At the revTPSS level, an Ir-for-Mg substitution in cubic magnesium peroxide (1 in 8) (remark: doubtful: it includes the strain energy of another functional's geometry) shows an energy of substitution of 6.5 eV. At the DFT-HSE06 level, a Na-for-Ga substitution (site 2 of 2) in hexagonal gallium(III) sulfide (1 in 12) shows an energy of substitution of 0.7 eV. At the HSE06+D3(BJ) level, a Zr-for-Nb substitution (site 3 of 3) in 4H-niobium diselenide in P-6m2 (1 in 12) (remark: doubtful: it includes the strain energy of another functional's geometry) shows an energy of substitution of -0.8 eV. At the DFT-HSE06 level, Ce substituting for Mo in Mo in Im-3m (1 in 32) (remark: doubtful: it includes the strain energy of another functional's geometry) shows an energy of substitution of 1.7 eV. According to PET-OMat-S (machine-learned potential), a Sb-for-Te substitution in hexagonal Ga2TeSe in P63mc (under +0.8% of biaxial strain in the (0001) plane, 1 in 8) (remark: doubtful: it includes the strain energy of another functional's geometry) has an energy of substitution of 1.2 eV. At the DFT-PBEsol level, a Zr-for-Hf substitution in cubic HfVCo4 in F-43m (1 in 4) shows an energy of substitution of 0.2 eV. According to r²SCAN+rVV10, a Cr-for-Pt substitution in cubic lithium hexahydridoplatinate(IV) (Li2PtH6) in Fm-3m (1 in 8) has an energy of substitution of 4.9 eV. At the DFT-PBEsol level, As substituting for Ti (11-fold site) in Ti in P6/mmm (1 in 36) shows an energy of substitution of -1.5 eV. According to DFT-HSE06, a C-for-N substitution in rhombohedral Sr4N2HBr in R-3m (1 in 8) has an energy of substitution of 3.7 eV. According to DFT-PBEsol, an Al-for-As substitution in orthorhombic Zr3CAs in Cmcm (1 in 6) has an energy of substitution of 2.4 eV. According to DFT-PBEsol, Cu substituting for Zn in Nb4ZnSnC2 in P-6m2 (1 in 4) has an energy of substitution of 0.7 eV. At the DFT (LDA) level, a Cu-for-Pt substitution in skutterudite BaPt4Ge12 (1 in 8) (remark: doubtful: it includes the strain energy of another functional's geometry) shows an energy of substitution of 1.6 eV.